DFT results

DFT (r2SCAN) gives S solute atom in the [001]-tilt Σ5 (210) symmetric grain boundary of bcc W (one solute per 0.90 nm² of boundary area) (remark: this method missed its lab check) an impurity segregation energy from substitutional solution in bulk tungsten, energetically most favourable site (negative if bound) of -3.61 eV.